DFT (r2SCAN) gives θ-CuAl2(001) (Al-terminated)/WC-type TaN(0001) (N-terminated) CSL interface with Co in place of Cu (minimum-energy site, areal solute density 1/1.08 nm⁻², commensurate 3:15 surface cells, θ = 15°, ε(TaN) = 0.1%, -3.7%) (remark: an idealized interface, with no sites tried inside the TaN) a nearest Al neighbour distance from the Co solute of 2.44 Å, a nearest Cu neighbour distance from the Co solute of 2.67 Å, a Bader charge on the Co solute atom of -3.05 e, a Hirshfeld magnetic moment of the Co solute of 0.00 μ_B and a Voronoi volume of the Co solute of 12.4 Å³.